First-principles data

DFT-r2SCAN gives copper dissolved at low concentration in hexagonal Zr3CN2 (P6_3/mmc, no. 194) a Cu solution enthalpy of 2.52 eV, a solution energy of Cu referenced to its chemical potential at saturation of 2.62 eV, a lattice volume change per dissolved copper atom of 11.6 Å3 and a heat of solution at saturation minus that from the element of 0.10 eV.
DFT-r2SCAN predicts that monoclinic Sr4NaSiS4 (C2, no. 5) has a volume of 26.9 Å^3/atom.
DFT-HSE06 gives orthorhombic ZnS (Cmcm, no. 63) a theoretical minimum direct energy gap of 3.33 eV. When ZnS (zincblende, F-43m) is measured, the band gap is 3.66 eV (300 K).
r2SCAN+rVV10 predicts that rhombohedral Li5Ge2 (R-3m, no. 166) has a formation energy per atom of -0.39 eV/atom.
r2SCAN+rVV10 predicts that WB2S4 (P-6m2) has a formation energy per atom of -0.64 eV/atom.
r2SCAN+U+rVV10 gives rhombohedral HfCrMnO7 (R-3, no. 148) a modulus of rigidity (G) of 44 GPa and a modulus of elasticity of 105 GPa.
DFT-r2SCAN gives monoclinic Zr5N6 (C2/m, no. 12) a formation energy per atom of -1.79 eV/atom.
DFT-r2SCAN gives triclinic In2Ca8O11 (P1, no. 1) (non-spin-polarized) a volume of 14.0 Å^3/atom.
HSEsol gives rhombohedral IrMg24N15 (R-3, no. 148) a theoretical energy gap of 2.16 eV.
r2SCAN+U predicts that orthorhombic Mn2Sr2O5 (Pbam, no. 55) has a crystallographic density D_x of 5.35 g/cm³ and an E_compound − E_competing phases of -20 meV per atom.
r2SCAN+rVV10 predicts that cubic GaMg6LiTe8 (F-43m, no. 216) has a formation energy per atom of -0.91 eV/atom.
r2SCAN+rVV10 gives monoclinic Al4In4SbAs7 (P2, no. 3) a formation energy per atom of -0.44 eV/atom.
r2SCAN+U gives MgFe5O9 (P-1) a formation energy per atom of -1.79 eV/atom.
DFT-r2SCAN gives TaMn4Cu27 (R3m) (remark: the magnetic order is undecided) a net magnetization of 0.02 μ_B/atom.
r2SCANh predicts that orthorhombic ReRbO3 (Cmmm, no. 65) has a crystallographic density D_x of 7.92 g/cm³ and an E_compound − E_competing phases of 112 meV per atom.
DFT-r2SCAN gives hexagonal Ni6GeP2 (P-62m, no. 189) a theoretical energy gap of 0.00 eV.